At the HSE06+D3 level, wurtzite cadmium sulphide (remark: of the electrons alone, at long wavelengths) shows an index of refraction of 2.26 and a linear birefringence of 0.0168. In experiments on it, the refractive index is 2.5 (average index) and the size of the birefringence is 0.018 (single crystal, at 650 nm).

According to PET-MAD (a learned potential that was trained on r2SCAN), at its own relaxed structure and not DFT's, NaTl-type lithium aluminide has a V/N of 15.9 Å³/atom.